Simulation summary

When Hf3AlN (phase not stated) is measured, the density is 11.2 g/cm³ (ceramic). When Hf3AlN [Pm-3m] is calculated with GGA-PBE, the theoretical density is 11.12 g/cm3, the ΔE vs. competing phases is 165 meV per atom, the E_coh per atom is 6.36 eV/atom and the electronic density of states at the Fermi level N(EF) is 0.38 per eV per atom. We ran r²SCAN+rVV10 on TlPdBr3 [R-3c] and found that its theoretical density is 6.74 g/cm3, its ΔE vs. competing phases is 4 meV per atom, its E_coh per atom is 2.87 eV/atom and its electronic density of states at the Fermi level N(EF) is 0.25 per eV per atom. We ran r²SCAN on Ta6Si3B [P63/mcm] and found that its theoretical density is 12.41 g/cm3, its ΔE vs. competing phases is 480 meV per atom, its E_coh per atom is 7.03 eV/atom and its electronic density of states at the Fermi level N(EF) is 0.54 per eV per atom. We ran r²SCAN on GaMnAu2 [P4/mmm, no. 123] and found that its theoretical density is 12.80 g/cm3, its E_coh per atom is 3.43 eV/atom and its electronic density of states at the Fermi level N(EF) is 0.286 per eV per atom. When Hg3Li8S6 [C2, no. 5] is calculated with r²SCAN+rVV10, the theoretical density is 4.53 g/cm3, the ΔE vs. competing phases is 43 meV per atom and the E_coh per atom is 3.06 eV/atom. We ran GGA-PBE on K3SbO4 [I-42m] and found that its theoretical density is 2.76 g/cm3 and its E_coh per atom is 3.78 eV/atom. We ran r²SCAN on Y4CO2Se2 [R-3m] and found that its theoretical density is 5.52 g/cm3, its ΔE vs. competing phases is 3 meV per atom and its E_coh per atom is 6.39 eV/atom. When Co3Mg2O8 [P-1, no. 2] is calculated with r²SCAN+U, the theoretical density is 4.66 g/cm3 and the ΔE vs. competing phases is 90 meV per atom.